Calculated properties

InGaPAs [Pmm2], -1.2% uniaxial strain along [010]
functional: DFT-PBE
energy relative to the unstrained cell: 1.110 meV/atom
uniaxial stress, positive in tension: -1.144 GPa